{"compound": "NbNiB", "space_group": "Pnma", "method": "DFT (r2SCAN)", "theoretical density [g/cc]": 8.21, "energy above the lowest-energy combination of other phases [meV/atom]": -14, "energy of cohesion [eV/atom]": 6.38, "density of states at the Fermi energy [per eV per atom]": 0.13}
{"compound": "BaCoN", "space_group": "Cmcm", "method": "DFT (r2SCAN)", "theoretical density [g/cc]": 5.42, "energy of cohesion [eV/atom]": 4.38}
{"compound": "Ag₂Mg₇Cd₄I₁₈Br₆", "space_group": "P312", "method": "r2SCAN+rVV10", "theoretical density [g/cc]": 5.02, "energy above the lowest-energy combination of other phases [meV/atom]": 40, "energy of cohesion [eV/atom]": 2.64}
{"compound": "CuO", "space_group": "C2/c", "measured": "CuO (tenorite, C2/c): density 6.5 g/cm³ (mineral specific gravity)", "method": "r2SCAN+U", "theoretical density [g/cc]": 6.56, "energy above the lowest-energy combination of other phases [meV/atom]": 33}
{"compound": "NiPdS₃", "space_group": "P2₁/m", "method": "r2SCAN+rVV10", "theoretical density [g/cc]": 4.47, "energy above the lowest-energy combination of other phases [meV/atom]": 138, "energy of cohesion [eV/atom]": 4.04}
{"compound": "InMo(BO₃)₂", "space_group": "R3̄", "method": "r2SCAN+U", "theoretical density [g/cc]": 5.28, "energy above the lowest-energy combination of other phases [meV/atom]": 1}
{"compound": "Mg2SiB2", "space_group": "P-6m2", "method": "DFT (r2SCAN)", "theoretical density [g/cc]": 2.55, "energy above the lowest-energy combination of other phases [meV/atom]": 140, "energy of cohesion [eV/atom]": 4.13, "density of states at the Fermi energy [per eV per atom]": 0.20}
{"compound": "Co₂RhTe₄", "space_group": "Fd3̄m", "method": "DFT (r2SCAN)", "theoretical density [g/cc]": 7.98, "energy above the lowest-energy combination of other phases [meV/atom]": 114, "energy of cohesion [eV/atom]": 3.57, "density of states at the Fermi energy [per eV per atom]": 0.58}
{"compound": "Zn₃AsP", "space_group": "Pmm2", "method": "r2SCAN+rVV10", "theoretical density [g/cc]": 5.37, "energy above the lowest-energy combination of other phases [meV/atom]": 59, "energy of cohesion [eV/atom]": 2.50, "density of states at the Fermi energy [per eV per atom]": 0.07}
{"compound": "KAg₂SbS₄", "space_group": "I4̄2m", "method": "DFT (r2SCAN)", "theoretical density [g/cc]": 4.13, "energy above the lowest-energy combination of other phases [meV/atom]": -1, "energy of cohesion [eV/atom]": 3.11}
{"compound": "Cu₃Mg₂TaO₆", "space_group": "P6₃/mcm", "method": "r2SCAN+U", "theoretical density [g/cc]": 6.05, "energy above the lowest-energy combination of other phases [meV/atom]": 12}
{"compound": "RbNaMo2O4", "space_group": "R-3m", "method": "r2SCAN+U", "theoretical density [g/cc]": 5.71, "energy above the lowest-energy combination of other phases [meV/atom]": 48}
{"compound": "Ti₃Ta₄W₁₂Ru₄Os₄Sn₃", "space_group": "Amm2", "method": "DFT (r2SCAN)", "theoretical density [g/cc]": 16.03, "energy above the lowest-energy combination of other phases [meV/atom]": 48, "energy of cohesion [eV/atom]": 7.24, "density of states at the Fermi energy [per eV per atom]": 0.26}
{"compound": "LaAg₈Al₄", "space_group": "I4/mcm", "method": "DFT (PBEsol)", "theoretical density [g/cc]": 7.69, "energy above the lowest-energy combination of other phases [meV/atom]": 38, "density of states at the Fermi energy [per eV per atom]": 0.45}
{"compound": "Li₂CuVSe₂S₂", "space_group": "Cmm2", "method": "DFT (r2SCAN)", "theoretical density [g/cc]": 2.93, "energy above the lowest-energy combination of other phases [meV/atom]": 18, "energy of cohesion [eV/atom]": 3.85}
{"compound": "Sr₄Al₆WO₁₆", "space_group": "I4̄", "method": "DFT (r2SCAN)", "theoretical density [g/cc]": 3.71, "energy above the lowest-energy combination of other phases [meV/atom]": 13, "energy of cohesion [eV/atom]": 6.25}
{"compound": "scandium monocarbide (ScC)", "space_group": "R3̄c", "measured": "ScC (Fm-3m): density 3.59 g/cm³", "method": "DFT (r2SCAN)", "theoretical density [g/cc]": 3.67, "energy of cohesion [eV/atom]": 6.34, "density of states at the Fermi energy [per eV per atom]": 0.586}
{"compound": "Cs₂InGaTe₄", "space_group": "C2/c", "method": "r2SCAN+rVV10", "theoretical density [g/cc]": 4.86, "energy above the lowest-energy combination of other phases [meV/atom]": 4, "energy of cohesion [eV/atom]": 3.06}
{"compound": "CaMnPH", "space_group": "P4/nmm", "method": "DFT (r2SCAN)", "theoretical density [g/cc]": 3.34, "energy above the lowest-energy combination of other phases [meV/atom]": -43, "energy of cohesion [eV/atom]": 3.67}
{"compound": "Re4Al3", "space_group": "I4/mmm", "method": "DFT (r2SCAN)", "theoretical density [g/cc]": 13.87, "energy above the lowest-energy combination of other phases [meV/atom]": 12, "energy of cohesion [eV/atom]": 6.17, "density of states at the Fermi energy [per eV per atom]": 0.30}
{"compound": "lead silicofluoride (PbSiF₆)", "space_group": "C2/c", "method": "r2SCAN+rVV10", "theoretical density [g/cc]": 6.02, "energy of cohesion [eV/atom]": 4.82}
{"compound": "Sr₂Te₅Br₂", "space_group": "Cmcm", "method": "rev-vdW-DF2", "theoretical density [g/cc]": 5.64, "energy above the lowest-energy combination of other phases [meV/atom]": 51, "density of states at the Fermi energy [per eV per atom]": 0.26}
{"compound": "delafossite copper tantalum nitride", "method": "r2SCAN+rVV10", "theoretical density [g/cc]": 9.21, "energy above the lowest-energy combination of other phases [meV/atom]": 142, "energy of cohesion [eV/atom]": 6.22}
{"compound": "Sm₃Au₃Bi₄", "space_group": "I4̄3d", "method": "DFT (r2SCAN)", "theoretical density [g/cc]": 11.77, "energy above the lowest-energy combination of other phases [meV/atom]": -41}